{"formula": "free-standing 2H-WS2 ML with Sn at one W site and an H atom adsorbed beside it", "xc": "rev-vdW-DF2", "remark": "the same atoms are lower as another defect; a lower bound, as the guest's own compounds aren't counted; not checked against measurements", "formation energy of the neutral defect in the W-rich limit, μ_Sn from α-Sn, μ_H from H2 gas [eV]": 5.57, "formation energy of the neutral defect in the S-rich limit, μ_Sn from α-Sn, μ_H from H2 gas [eV]": 3.08}
{"formula": "reaction SiH3F* → SiH3* + F* on Si-terminated ZrSi2(021) (axes c < a < b)", "xc": "rev-vdW-DF2", "remark": "DFT didn't follow the whole path", "length of the breaking F-Si bond in the transition state [Å]": 2.13, "TS imaginary mode frequency with a frozen slab (absolute value) [cm^-1]": 213, "net Bader charge on the adsorbate in the activated complex [e]": -0.60, "zero-point vibrational energy correction to the forward reaction barrier [eV]": -0.05}
{"formula": "(001) SrTiO3/SrZrO3 perovskite SL", "case": "alternating layers 3 and 1 cation planes thick, mechanically free", "xc": "r2SCAN+rVV10", "remark": "not checked against measurements", "energy with respect to 0.75 SrTiO3 + 0.25 SrZrO3 in their perovskite phases [meV per formula unit]": 51.0}
{"formula": "substitutional Nb at a site 1.2 Å below the Cu(110) surface", "xc": "rev-vdW-DF2", "vertical position of Nb above the clean surface's outermost atoms [Å]": -1.03, "Nb offset from the lattice site [Å]": 0.13, "shortest Nb–Cu distance [Å]": 2.58, "atoms-in-molecules (AIM) charge of niobium [e]": 0.96, "maximum host-atom displacement Δr_max [Å]": 0.18}
{"formula": "hafnium zirconium oxide (HfZrO4)", "sg": "Pc", "case": "Mg–Sr complex (Mg_Hf–Sr_Hf), polar orthorhombic phase, Hf and Zr in alternate (001) planes, charge -1, spin 1/2, about C1 symmetry, nucleus: O with 2 Zr at 2.11 to 2.22 Å, 1 Hf at 2.18 Å, 1 Mg at 2.24 Å and 1 O at 2.40 Å, 3.14 Å from the atom with the most spin", "xc": "HSE06 hybrid DFT", "remark": "this charge is never the stable one; the sign means little, as η is near 1", "e²qQ/h for ¹⁷O [MHz]": -1.09, "electric field gradient asymmetry parameter": 0.91}
{"formula": "gallium zinc oxide (amorphous, 2 Ga per 1 Zn)", "case": "O atom (bonded to 2 Ga and 1 Zn; 3.11 Å from the defect) at interstitial H (charge +1; as a hydroxyl; nearest metals Zn at 2.3 Å, Ga at 2.4 Å, Zn at 2.8 Å, Ga at 3.0 Å and Ga at 3.1 Å)", "xc": "r2SCAN meta-GGA", "remark": "not checked against measurements; a learned potential made the glass; without the cell's charged background, about 0.2 eV higher per unit of positive charge; with the core hole its sign may differ", "O 1s binding energy shift in the initial-state approximation, relative to the O mean in the pristine film [eV]": 0.12, "defect-induced initial-state shift in the O 1s binding energy of the same atom [eV]": 0.01}
{"formula": "alpha-Al2O3", "case": "C–Y complex (C_Al–Y_Al), charge +2, C1 symmetry, atom: the defect's C, with 3 O as neighbours", "xc": "r2SCAN meta-GGA", "ω_E (stiffest axis, all other atoms clamped) [cm^-1]": 1259, "single-atom vibrational frequency along the axis of intermediate stiffness with all other atoms frozen [cm^-1]": 1234, "lowest vibrational wavenumber from the single-atom partial Hessian (all other atoms frozen) [cm^-1]": 726}
{"formula": "cleavage of the Ti-O bond in TiF3-OSi(OH)3 (a model cluster for Ti silicate) by aqueous HF", "case": "3 extra explicit H2O, [etchant] = 1 M, incoming ligand coordinates to the metal first", "xc": "r2SCAN-D4/SMD//B3LYP-D4", "remark": "this method missed its lab check; includes the metal's uptake of water; the metal may hold too few waters; forms with a further bridge, which can be much lower, were left out", "reactant-complex free energy at 25 °C, referenced to the free reactants [kJ/mol]": -41.5, "G(TS1) − G(separated reactants) for Ti–F bond formation with H transfer at 25 °C [kJ/mol]": -11.3, "Gibbs free energy of the first intermediate (bond intact, new non-water ligand on the metal) relative to the separated reactants at 25 °C [kJ/mol]": -47.2, "ΔG(IM2) relative to isolated reactants (bond unbroken, new metal-bound group other than H₂O, T = 25 °C) [kJ/mol]": -55.4, "Gibbs energy ΔG of the Ti–O bond-breaking transition state TS3 at 25 °C referenced to infinitely separated reactants [kJ/mol]": -19.3, "ΔG(separated reactants → product complex) at 25 °C [kJ/mol]": -50.6}
{"formula": "orthorhombic Cu-Al compound Cu3Al", "sg": "Pmmn", "case": "free-standing 0.42 nm thick (100) film, 2 atomic planes thick, axes chosen so that a is shorter than b", "xc": "r2SCAN meta-GGA", "remark": "not checked against measurements", "excess energy with respect to bulk at 0 K [eV/atom]": 0.521, "(E − E_bulk)/A at 0 K (A the nominal surface area) [J m-2]": 1.45}
{"formula": "substitutionally Cl-doped w-CdSe (P6₃mc), Cl_Se at 1.39% site fraction of the Se sublattice, 2.4×10²⁰ cm⁻³", "case": "neutral dopants in a periodic supercell, lattice constants fixed at the undoped r2SCAN+rVV10 values, without SOC", "xc": "TASK on r2SCAN geometries", "remark": "not checked against measurements", "free-electron density normalized to the dopant density (n/N_dop)": 1}
{"formula": "cubic BN", "case": "Si at the B position (Si_B), charge 0, spin 1/2, about C3v symmetry, nucleus: B with 4 N at 1.54 to 1.58 Å, 2.62 Å from the atom with the most spin, mean of 3 alike", "xc": "DD-PBE0 on HSE06 geometries", "remark": "this charge is never the stable one; the cell is far too small for this state", "a_iso(¹¹B) [MHz]": 0.09, "b(¹¹B) (A∥ = a + 2b) [MHz]": 0.66, "¹¹B quadrupolar coupling constant C_Q [MHz]": 0.48, "site spin magnetisation (Voronoi-cell integration) [electrons]": 0.010}
{"formula": "hexagonal La2O3", "sg": "P-3m1", "case": "Hf on La's site next to N on O's site, charge +1, spin 1/2, on the O site with 6 La at a mean 2.73 Å, about C1 symmetry, nucleus: N with 1 Hf at 2.32 Å, 1 O at 2.63 Å and 5 La at 2.65 to 3.28 Å, part of the defect and with the most spin", "xc": "r2SCAN on HSE06 geometries", "remark": "this charge is never the stable one; in a test radical the isotropic part was over 25% off the all-electron value", "isotropic part of the nitrogen-14 hyperfine tensor [MHz]": 40.9, "¹⁴N anisotropic hyperfine constant b (A∥ = a + 2b) [MHz]": 35.9}
{"formula": "F-covered Si(110) with one adatom bound to each topmost Si", "case": "etch step H(g) → H (on the site's own Si), with the surface's Si-Si parted (the first reaction of H• near the Si-Si back bond of (*Si)(*SiF)SiF2; once the site has reacted with 1 F2), simulation cell of 1.25 nm²", "xc": "rev-vdW-DF2//r2SCAN+rVV10", "remark": "not checked against measurements", "E_rxn (product minus isolated reactants) [eV]": -1.35}
{"formula": "reaction Ni(CH2CHCH2)2* → Ni(CH2CHCH2)* + CH2CHCH2* on Ni-terminated δ-Ni2Si(100) (axes b < a < c) precovered with 22.9 Ni per nm²", "case": "in-plane cell area 1.05 nm²", "xc": "RPBE//rev-vdW-DF2", "remark": "close to its periodic image, so may depend on the cell's size; an adsorbed state may be short-lived; no saddle, as the path falls straight to the products", "peak energy of the proposed reaction pathway with respect to the adsorbed reactant [eV]": 0.17}
{"formula": "O interstitial in an amorphous Ga-Zn mixed oxide (Ga:Zn = 1:2 by moles of metal)", "xc": "HSE06 hybrid DFT", "remark": "a learned potential made the glass; not checked against measurements, and a related check on crystals missed", "σ[ε(0/-2)], site-to-site [eV]": 0.19, "standard deviation σ of the site-resolved (0/-2) charge-state transition levels referenced to the valence-band maximum [eV]": 0.21}
{"formula": "borophosphosilicate glass (Si28B6P4O75, B:P:Si = 3:2:14)", "case": "reaction B-O + CH3OH → B-OCH3 + H-O of one molecule with one B-O bond, one scissile bond (1.37 Å, chosen for a low TS), attacked B center bound to 3 O, leaving-group O to 1 B and 1 Si at 125° to the scissile bond", "xc": "r2SCAN on r2SCAN+rVV10 geometries", "remark": "not checked against measurements; the glass is a bond-switching model", "energy of the pre-reaction complex relative to the gas-phase molecule and the bare glass [eV]": -0.31}
{"formula": "Ru(0001) surface with a monolayer of hydrogen adsorbed at fcc hollow sites", "case": "C atom (bonded to 2 H and C, and to 2 Ru of the surface) of intact adsorbed C2H2, 0.99 nm⁻² coverage", "xc": "r2SCAN ΔSCF on r2SCAN+rVV10 geometries", "remark": "not checked against measurements; at best metastable, as a reacted form is lower; a bond of the surface opens", "C 1s core-level shift relative to C bonded to H and C in gas-phase C2H2 (adsorbate-free surface's work function added) [eV]": -2.42, "initial-state part of the C 1s shift (relative to C bonded to H and C in gaseous C2H2, after adding the adsorbate-free surface's work function) [eV]": 1.60, "final-state (screening) part of the C 1s shift (relative to C bonded to H and C in gaseous C2H2, after adding the adsorbate-free surface's work function) [eV]": -4.02}
{"formula": "amorphous InGaZnO_x (In/Ga/Zn molar ratio 3/1/1)", "case": "O atom (bonded to 3 In and 1 Zn; 3.15 Å from the defect) at an O vacancy holding one H (charge +1; as H on metal; the missing O was bonded to 2 In and 2 Zn; nearest metals Zn at 1.7 Å, Zn at 1.8 Å, In at 2.5 Å, In at 2.7 Å and Zn at 3.6 Å)", "xc": "HSE06 on r2SCAN geometries", "remark": "such values missed their lab check; a learned potential made the glass", "nuclear quadrupole coupling constant C_Q of ¹⁷O [MHz]": -1.89}
{"formula": "fourth intermediate in the aqueous cleavage of the Ge-N bond of GeF3-NHGe(OH)3 (a cluster model of the oxidised surface of a nitride of Ge) by acid hydrolysis with H3O⁺", "case": "3 further explicit waters, etchant at 1 mol/L, associative path; at this point: adduct", "xc": "B3LYP-D4/C-PCM", "d(Ge–N) for the bond to the leaving group [Å]": 2.027}
{"formula": "decomposition of chemisorbed or physisorbed Si2Cl6 to surface-bound SiCl2SiCl3 and Cl on Co/Si-terminated CoSi2(110)", "xc": "optB88-vdW//rev-vdW-DF2", "remark": "the same calculation in rev-vdW-DF2 missed its lab check; DFT didn't follow the whole path", "transition-state energy relative to the adsorbed reactant [eV]": 0.42, "saddle-point energy with respect to the gaseous reactant [eV]": -0.33}
{"formula": "a-Si:H (10% H, H12Si108 cell)", "case": "reaction Si-H + NH3 → Si-NH2 + H2 of one molecule with one Si-H bond, one selected 1.5 Å bond with a low TS, the attacked Si bonded to H at 1.50 Å and to Si at 2.32, 2.36 and 2.37 Å, the leaving H bonded to 1 Si", "xc": "PBE0-D3(BJ) on r2SCAN+rVV10 geometries", "remark": "not checked against measurements; a learned potential made the glass; some cells of the glass have a lower form", "energy of the pre-reaction complex relative to the gas-phase molecule and the bare glass [eV]": -0.18}
{"formula": "the reaction NHN* → N2* + H* on Rh(100)", "xc": "optB88-vdW//rev-vdW-DF2", "remark": "the same calculation in rev-vdW-DF2 missed its lab check", "transition-state energy relative to the adsorbed reactant [eV]": 0.85}
{"formula": "GeO2-covered Ge(111)", "case": "O atom (bonded to 2 Ge at 1.73 to 1.79 Å with an angle of 136°; 3.6 Å from the defect's centre; 0.5 Å into the amorphous GeO2 from the interface) at a Ge dangling bond (backed by three Ge) (charge 0; spin moment 1 μB; 1.0 Å into the Ge from the interface) in a stack", "xc": "PBEsol ΔSCF on HSE06 geometries", "remark": "atoms' shifts narrowly missed their lab check; one small model of the interface; the mean of any spin-split line", "O 1s CLS vs. the same atom with the defect absent [eV]": -0.01}
{"formula": "a Si dangling bond (backed by two N and one O) with added OH near the interface of Si2N2O on Si(001)", "case": "3.4 Å into the amorphous Si2N2O from interface 2", "xc": "HISS", "remark": "one site in one model; the site was built around H, so may be tight; a lower structure may be missing; the passivant also bonds to other atoms; not checked against measurements", "passivation reaction energy (exothermic negative), exchanging atoms with O2 and H2 gas molecules, Fermi level at mid-gap of silicon [eV]": -3.34, "passivation reaction energy ΔE_r (products minus reactants, H2O source, 1/2 H2 by-product, E_F at mid-gap of Si) [eV]": -0.58}